First-principles data

- β-Si₃N₄(0001) with 6.0 NH₂/nm² and 6.0 NH/nm², band of the antisymmetric Si-N stretch of NH2 bonded to two Si (one mode per cell) at the reacting site before the step N-MoF5* + NH3 → N-MoF4(NH2)* + HF (earlier: MoF6 binds at N-H and loses F as HF; one surface proton had also moved), simulation cell of 1.5 nm²: rev-vdW-DF2 (remark: such values missed their lab check in r2SCAN+rVV10; less sure, as it couples to atoms that were held) harmonic frequency 715 1/cm
- Ir(111) with no preadsorbed species, band of the rock of CH2 bonded to C and Ir (mixed with the rock of CH3 bonded to C; one mode per cell) at the reacting site before the step ZnEt* → Zn* + Et* (earlier: ZnEt2 dissociates at its bond to Et), simulation cell of 1.0 nm²: r2SCAN+rVV10 (remark: such values missed their lab check in r2SCAN+rVV10; noisy force constants) harmonic frequency 664 1/cm, harmonic wavenumber after deuteration (H → D) 495 1/cm
- bare (101̄0) surface of AlN, band of the C-H stretch of CH3 bonded to N (the highest in wavenumber of 6 such; one mode per cell) at the reacting site after the step Hf(NMe2)4 → Hf(NMe2)3* + NMe2*, simulation cell of 0.9 nm²: GGA-PBEsol (remark: the product may have lower forms) harmonic frequency 3112 1/cm
- α-cristobalite SiO₂(101) with a single-silanol density of 4.9 nm⁻², band of the C-O stretch of CO bonded to Ru (the higher in wavenumber of 2 such; one mode per cell) at the reacting site after the step O-Ru(C5H5)(CO)2* + H2O → O-Ru(OH)(CO)2* + CpH (earlier: RuCpEt(CO)2 binds at O-H and loses Et as C2H6), simulation cell of 1.6 nm²: GGA-PBEsol (remark: such values missed their lab check in r2SCAN+rVV10; the product may have lower forms) harmonic frequency 2100 1/cm
- theta-aluminum(III) oxide, complex of a Hf substitutional on Al and the H interstitial, charge 0, Cs symmetry, local vibrational mode: the highest of 3: HSE06 at r2SCAN's lattice harmonic wavenumber for a supercell of 100 lattice sites with single-k-point sampling 1700 1/cm
- α-quartz germanium(IV) oxide, complex of a Si substitutional on Ge and a Si substitutional on Ge, charge 0, C1 symmetry, local vibrational mode: the 12th highest of 16, in a phonon gap: r²SCAN (remark: its lab check passed, but had no case like this) harmonic vibrational frequency 417 1/cm, harmonic LVM frequency (²⁸Si → ³⁰Si at both defect Si atoms) 414 1/cm
- Ru(0001) with no preadsorbed species, band of the skeletal bend at C bonded to two C and O (mixed with the skeletal bend at CH bonded to two C and Ru; rock of CH3 bonded to C; the highest in wavenumber of 4 such; one mode per cell) at the reacting site after the step Cu(acac)2 → Cu(acac)* + acac*, simulation cell of 1.0 nm²: r2SCAN+rVV10 (remark: such values missed their lab check in r2SCAN+rVV10; the product may have lower forms) harmonic frequency 602 1/cm, harmonic wavenumber after deuteration (H → D) 539 1/cm
- Mo(110)-(2×1)-O with O in threefold hollows at half-monolayer coverage, band of the N-N stretch of NH2 bonded to Mo and N (mixed with the wag of NH2 bonded to Mo and N; one mode per cell) at the reacting site after the step N2H4 → NHNH2* + H* (N2H4 dissociates at a bond to H), simulation cell of 1.1 nm²: GGA-PBEsol (remark: such values missed their lab check in r2SCAN+rVV10; the product may have lower forms) harmonic frequency 988 1/cm
- ferroelectric orthorhombic hafnium(IV) oxide, complex of a Sc substitutional on Hf and the H interstitial, charge 0, C1 symmetry, local vibrational mode: the highest of 3, mainly a stretch of O-H: r²SCAN harmonic vibrational frequency 3621 1/cm, wavenumber ν̃ in the harmonic approximation for ²H on the defect's H site 2633 1/cm, harmonic vibrational frequency with ¹⁸O substituted for ¹⁶O at an O site 0.97 Å from the defect H atom 3610 1/cm
- zincblende gallium monoarsenide, complex of a Ga-on-As antisite and an O substitutional on As, charge +1, C1 symmetry, local vibrational mode: the 2nd highest of 2: RPBE at r2SCAN's lattice (remark: the ground state's spin is unsure; the cell may be too small) harmonic wavenumber for a supercell of 64 lattice sites with single-k-point sampling 386 1/cm
- hydroxylated hexagonal La₂O₃(0001) with 10.0 × 10¹⁴ OH per cm², band of the bend of OH bonded to three La (the 2nd highest in wavenumber of 3 such; one mode per cell) at the reacting site before the step O-HfCl3* + H2O → O-HfCl2(OH)* + HCl (earlier: HfCl4 binds at O-H and loses Cl as HCl), simulation cell of 1.2 nm²: r2SCAN+rVV10 (remark: such values missed their lab check in r2SCAN+rVV10; one of several forms of this termination; less sure, as it couples to atoms that were held) harmonic frequency 632 1/cm
- wurtzite gallium mononitride, complex of a Ge substitutional on Ga and a N self-interstitial, charge +1, C1 but nearly Cs symmetry, local vibrational mode: the highest of 4, mainly a stretch of N-N: r²SCAN harmonic vibrational frequency 1272 1/cm, harmonic vibrational frequency with the defect's ¹⁴N replaced by ¹⁵N 1251 1/cm, ω_harm (¹⁴N → ¹⁵N at an N 1.34 Å from the defect N) 1251 1/cm
- 4H-carborundum (space group P6₃mc), complex of a B substitutional on Si and a B substitutional on Si, 4H polytype, charge 0, C1 symmetry, local vibrational mode: the 3rd highest of 4, mostly of atoms other than the defect's B and B, in a phonon gap: r²SCAN (remark: its lab check passed, but had no case like this) harmonic vibrational frequency 701 1/cm, harmonic LVM frequency with the defect's B pair as ¹⁰B–¹⁰B instead of ¹¹B–¹¹B 702 1/cm
- Ag(111) with no preadsorbed species, band of the antisymmetric Si-C stretch of CH3 bonded to Si (mixed with the rock of CH3 bonded to Si; one mode per cell) at the reacting site after the step SiMe3(NMe2) → SiMe3* + NMe2*, simulation cell of 1.2 nm²: rev-vdW-DF2 (remark: such values missed their lab check in r2SCAN+rVV10; the product may have lower forms) harmonic frequency 652 1/cm
- zincblende gallium(III) antimonide, complex of a Be substitutional on Ga and a Sb vacancy, charge +2, C3v symmetry, local vibrational mode: the 2nd highest of 2: PBEsol at r2SCAN's lattice harmonic wavenumber for a supercell of 64 lattice sites with single-k-point sampling 258 1/cm
- fluorite calcium difluoride, complex of an O substitutional on F and an O substitutional on F, charge +1, D2h symmetry, local vibrational mode: the 2nd highest of 2: RPBE at r2SCAN's lattice (remark: may lie within the host's longitudinal optical band) harmonic vibrational frequency 454 1/cm
- baddeleyite (zirconium(IV) oxide), complex of a N substitutional on O and an Y substitutional on Zr, charge +3, at a 3-fold site of O, C1 symmetry, local vibrational mode: the 2nd highest of 2, an asymmetric O-N-O stretch: HSE06 at r2SCAN's lattice (remark: its lab check passed, but had no case like this) harmonic vibrational frequency 1035 1/cm
- Rh(111) with no preadsorbed species, band of the antisymmetric deformation of CH3 bonded to In (4 modes per cell) at the reacting site after the step InMe3 → InMe2* + Me*, simulation cell of 1.0 nm²: r2SCAN+rVV10 (remark: such values missed their lab check in r2SCAN+rVV10; the product may have lower forms) intensity-weighted mean harmonic frequency 1424 1/cm, harmonic wavenumber after deuteration (H → D) 1034 1/cm
- W(110) with no preadsorbed species, band of the bend of CH bonded to two C and W (mixed with the C-C stretch of CH bonded to two C and W; bend of CH bonded to two C and two W; the 3rd highest in wavenumber of 7 such; one mode per cell) at the reacting site after the step aniline → NHPh* + H* (aniline dissociates at a bond to H), simulation cell of 1.1 nm²: r2SCAN+rVV10 (remark: such values missed their lab check in r2SCAN+rVV10; the product may have lower forms) harmonic frequency 1076 1/cm, harmonic wavenumber after deuteration (H → D) 797 1/cm
- zinc-blende ZnS (space group F-43m), S on Zn's site, charge +2, Cs symmetry, further mode above the host's phonon bands: the 2nd highest of 7 calculated, largest on an S with 3 Zn and 1 S as neighbours: r²SCAN (remark: the structure may be metastable in r2SCAN; the ground state's spin is unsure; the defect has a further local mode, which wasn't calculated) harmonic vibrational frequency 384 1/cm
- bare Al(111), band of the torsion of CH3 bonded to N (one mode per cell) at the reacting site after the step SiMe3(NMe2) → SiMe3* + NMe2*, 1.1 nm² cell: GGA-PBEsol (remark: such values missed their lab check in r2SCAN+rVV10; the product may have lower forms) harmonic frequency 273 1/cm